{"compound": "(11-20)-oriented Au2Nb surface", "space_group": "P6/mmm", "system": "9.2 Å thick", "method": "r2SCAN+SOC", "work function [eV]": 5.08}
{"compound": "Hf4MgN5", "system": "(001)-oriented film, slab thickness ca. 9 Å, Miller indices {100} in the underlying cubic lattice, Ca substitution at the outermost Mg positions", "method": "r²SCAN", "work function [eV]": 1.56}
{"compound": "HfNiSi3", "space_group": "Cmmm", "system": "(010) surface, 10.1 Å film", "method": "PBEsol", "work function [eV]": 5.38}
{"compound": "(10-10)-oriented Al4CoRh2Ir surface", "space_group": "R-3m", "system": "3.6 Å thick", "method": "PBEsol", "work function [eV]": 4.56}
{"compound": "(100)-oriented ZnNi2Ca2 surface", "space_group": "Immm", "system": "4.1 Å thick", "method": "HSE03", "remark": "doubtful", "work function [eV]": 3.09}
{"compound": "(10-10)-oriented IrZrAs surface", "space_group": "P-62m", "system": "22.7 Å thick", "method": "r²SCAN", "work function [eV]": 3.65}
{"compound": "PtPd6Ag2", "space_group": "C2/m", "system": "(100) surface, 8.3 Å film", "method": "PBEsol", "work function [eV]": 4.84}
{"compound": "(11-20)-oriented GaZnAu4Sc2 surface", "space_group": "R-3m", "system": "9.2 Å thick", "method": "r²SCAN", "work function [eV]": 4.20}
{"compound": "Ca2Pd2Ga", "space_group": "C2/c", "system": "(010) surface, 8.5 Å film", "method": "r²SCAN", "work function [eV]": 3.25}
{"compound": "(110)-oriented Pt4Ta3 surface", "space_group": "I4/mmm", "system": "9.5 Å thick", "method": "HSE06", "work function [eV]": 4.89}
{"compound": "(110)-oriented MnTa surface", "space_group": "Pm-3m", "system": "10.7 Å thick", "method": "r2SCAN+rVV10", "work function [eV]": 4.84}
{"compound": "MoNbS2Se2", "space_group": "C2/m", "system": "isolated sheet, 2 layers thick", "method": "r²SCAN", "work function [eV]": 5.96}